Calculations on CsLi2Cl2I [P2_1/m] with DFT-PBEsol yield a static ε_r of 6.8.